| formula | space group | case | functional | remark | result |
|---|---|---|---|---|---|
| CaBi2O4 | R-3m | sheet, 1 layer | r2SCAN+rVV10 | - | electron affinity χ 1.44 eV |
| ZnTeMoO<sub>6</sub> | P2<sub>1</sub>2<sub>1</sub>2 | - | r2SCAN+D3(BJ) | - | enthalpy of formation -1.69 eV per atom |
| orthorhombic Mo2WHfSi8 | Cmmm | neutral Si vacancy defect (next to 2 Hf, 1 Mo, 9 Si and 2 W), 24-atom cell, μ_i = μ_i(pure element) | BLYP | doubtful: it includes the strain energy of another functional's geometry | E<sub>f</sub> 1.20 eV |
| Th2N2Se | P-3m1 | Sb substituting for Se, 1 in 6 | PET-OMat-S (machine-learned potential) | - | energy of substitution 3.19 eV |
| Cd<sub>4</sub>Zn<sub>4</sub>S<sub>7</sub>Te | Pm | neutral Te on the Cd site (site 4 of 4), 32 atoms per supercell | GW (G0W0@r2SCAN) | - | calculated largest gap near E<sub>F</sub> 1.594 eV; calculated energy of the lowest unoccupied state relative to the highest occupied state 1.594 eV |
| Sc<sub>4</sub>AgCu(110) surface | P4/mmm | slab thickness = 6.9 Å | r2SCAN | - | mean nearest-neighbor separation 2.766 Å; slab thickness between the outermost nuclei 4.520 Å; minimum nearest-neighbour distance 2.677 Å |
| Rb4STe | R-3m | - | MACE-MPA-0+D3(BJ) (machine-learned potential) | - | bulk elastic modulus 15 GPa |
| BiSb5Se2Te7 | P3m1 | As substituting for Se (3-fold site), 1 in 6 | r2SCAN+D3(BJ) | - | calculated largest gap near E<sub>F</sub> 0.325 eV; calculated energy of the lowest unoccupied state relative to the highest occupied state 0.000 eV |
| Ta<sub>3</sub>In | Pm-3n | - | SOGGA11 | - | D(E) averaged from about 0.4 eV below to about 0.4 eV above E<sub>F</sub> 1.230 states/eV per atom |
| MgMo2Rh3 | P4/mmm | - | r2SCAN | - | average volume per atom 14.6 A^3/atom |
| RuNi<sub>8</sub> | I4/mmm | neutral Ru on the Ni site (next to 11 Ni and 1 Ru), 27 atoms per supercell | PBEsol | doubtful | total magnetic moment per cell 13.2 Bohr magnetons |
| Pt<sub>7</sub>Sn<sub>3</sub> | C2/m | - | PBEsol | - | elastic-constant Debye temperature T<sub>D</sub> 240.9 K |
| CsTlTeSe<sub>2</sub>(010) surface | C2/m | slab thickness = 8.1 Å | r2SCAN | - | mean nearest-neighbor separation 2.967 Å; slab thickness between the outermost nuclei 5.562 Å; minimum nearest-neighbour distance 2.620 Å |
| Sr<sub>2</sub>ZnPAs | P2<sub>1</sub>/m | - | PET-MAD-S 1.6 (machine-learned potential) | - | average volume per atom 27.8 A^3/atom |
| W2Ni5Pt | C2 | middle pair | HSE06 | doubtful: the average over energy may be far from the value at the Fermi level itself, and can even change the other way | D(E) averaged from about 0.4 eV below to about 0.4 eV above E<sub>F</sub> 0.291 states/eV per atom |
| Lu<sub>4</sub>Te<sub>3</sub>SO<sub>3</sub> | C2 | - | r2SCAN | - | enthalpy of formation -2.50 eV per atom |
| Sc4HfRu | P4/mmm | (110) surface, 4.5 Å film | HSE06 | doubtful: it includes the strain energy of another functional's geometry | surface formation energy 1.41 J/m2 |
| CaSc<sub>4</sub>Zn<sub>5</sub>(101) surface | P4/mmm | slab thickness = 13.2 Å | r2SCAN+D3(BJ) | - | surface formation energy 1.73 J/m2 |
| Pd<sub>3</sub>Te<sub>4</sub> | C2/m | - | PBEsol | - | D(E) averaged from about 0.4 eV below to about 0.4 eV above E<sub>F</sub> 0.490 states/eV per atom; isotropic shear modulus μ (Hill approximation) 26.35 GPa; Hill-averaged Young's modulus 72.01 GPa; ν<sub>H</sub> 0.366; polycrystalline longitudinal sound velocity 3.797 km s⁻¹; transverse elastic wave velocity in the polycrystal 1.744 km s⁻¹ |
| YLuSc2In2O | Cmcm | - | vdW-DF-C09 | - | calculated band-gap energy 0.00 eV |
| LaOsGe<sub>3</sub>(100) surface | I4mm | slab thickness = 17.7 Å | r2SCAN | - | mean nearest-neighbor separation 2.570 Å; slab thickness between the outermost nuclei 15.92 Å; minimum nearest-neighbour distance 2.366 Å |
| Cs2NbBr2I4 | C2/m | - | r2SCAN | - | enthalpy of formation -1.40 eV per atom |
| PdAu<sub>3</sub>Ag<sub>5</sub>Sn<sub>3</sub> | P3m1 | Pd-site In, 1 in every 4 substituted | r2SCAN | doubtful | energy of substitution 0.29 eV |
| InGa2Al3Sb4P2 | P1 | - | PBEsol | - | enthalpy of formation -0.17 eV per atom |
| ZrS<sub>2</sub> (zirconium disulfide) | - | S-site As in a sheet, 1 in every 24 substituted | HSE06 | doubtful: the cell isn't fully relaxed | calculated largest gap near E<sub>F</sub> 1.256 eV; calculated energy of the lowest unoccupied state relative to the highest occupied state 0.000 eV |
| Mg3Sc4Hf | P4/mmm | (110) surface, 4.5 Å film | optB88-vdW | - | electron work function 3.39 eV |
| BaRhIn<sub>2</sub>(001) surface | Cmcm | slab thickness = 12.0 Å | r2SCAN | - | surface formation energy 0.84 J/m2 |
| wurtzite-stannite MgCu<sub>2</sub>SiSe<sub>4</sub> | - | Se-site C (site 3 of 3), 1 in every 16 substituted | HSE06 | - | calculated largest gap near E<sub>F</sub> 1.682 eV; calculated energy of the lowest unoccupied state relative to the highest occupied state 0.559 eV |
| rock-salt indium monoselenide | Fm-3m | - | PBEsol | - | D(E) averaged from about 0.4 eV below to about 0.4 eV above E<sub>F</sub> 0.450 states/eV per atom |
| VNbO<sub>4</sub> | Cm | - | PBEsol | doubtful: the average over energy may be far from the value at the Fermi level itself, and can even change the other way | D(E) averaged from about 0.4 eV below to about 0.4 eV above E<sub>F</sub> 0.342 states/eV per atom |
| Mg6LaCu2 | P4/mmm | Au substituting for Mg (site 2 of 3), 1 in 24 | r2SCAN | - | energy of substitution -1.21 eV |
| 1T-niobium disulfide | - | S-site Si, 5.56% Si substitution | rVV10 | - | D(E) averaged from about 0.4 eV below to about 0.4 eV above E<sub>F</sub> 0.531 states/eV per atom |